DFT results

Compound & Case & Theory & Remark & Result \\
\hline
O out-diffusion at the Ni/Si-terminated NiSi(010) surface & lattice setting b < a < c, 1.7 × 10¹⁴ O atoms/cm², initial state the most stable site at depth ≤ 2.15 Å, final state the most stable surface site & r²SCAN+rVV10 on rescaled rev-vdW-DF2 geometries & not checked against measurements; a whole plane shifted sideways, so it may depend on the slab's size; a lower route may have been missed & effective barrier for the overall process, ZPE not included 0.57 eV \\
O out-diffusion at the Al/Ru-terminated RuAl(110) surface & 5.3 O/nm² adlayer (4 per cell), initial state: weakest-bound atom at its most stable site up to 2.15 Å deep, final state: at its most stable surface site, others adsorbed throughout & RPBE on rescaled rev-vdW-DF2 geometries & not checked against measurements & effective barrier for the overall process, ZPE not included 0.00 eV \\
hydroxylated monoclinic HfO2(-111), with 2.3 terminal OH and 2.3 bridging OH per nm² & reaction O-H* + GeCl4 → O-GeCl3* + HCl (first ligand exchange), 1.31 nm² cell & HSE06-D3(BJ)//r²SCAN+rVV10 & r2SCAN+rVV10 missed its lab check on barriers; other bonds change too; the path ends above the lowest product, and the step's own rise may be far lower; the saddle may be that of another motion & overall activation energy (maximum energy increase from any state to any later state, including desorption) 1.82 eV \\
C out-diffusion at Sc-terminated ScSi(010) & c shortest, b longest, 1.7 C atoms per nm², from the ground-state site at most 2.15 Å deep up to the ground-state surface site & r²SCAN+rVV10 on rescaled rev-vdW-DF2 geometries & not checked against measurements; a host atom moved far off its site; run without spin, though it may be magnetic & effective barrier for the overall process, ZPE not included 1.34 eV \\